DFT results

According to DFT-r2SCAN, LiAg2Cl4 in Imma, no. 74 has a 4d orbital population per Ag atom (occupied states) of 9.7, a normalized first moment of the occupied Ag 4d projected density of states about the VBM of -2.53 eV, a 3p orbital population per Cl atom (occupied states) of 5.6 and a normalized first moment of the occupied Cl 3p projected density of states about the VBM of -2.63 eV.

According to r²SCAN+rVV10, NiMn2Te6 in P-31m, no. 162 has a 5p orbital population per Te atom (occupied states) of 4.3 and an EF-referenced center of mass of the occupied Te 5p partial DOS of -3.14 eV.

At the r²SCAN + spin-orbit coupling level, ordered W0.75Mo0.25Te0.5Se1.5 in P-6m2, no. 187 shows an energy separation of the spin-split valence bands of 390 meV and a spin splitting of the conduction band of 20 meV.

At the r²SCAN+rVV10 level, C19H12ClN3O in P-1, no. 2 shows a 2p orbital population per N atom (occupied states) of 3.3, a normalized first moment of the occupied N 2p projected density of states about the VBM of -4.41 eV, a 3p orbital population per Cl atom (occupied states) of 5.1 and a normalized first moment of the occupied Cl 3p projected density of states about the VBM of -3.66 eV.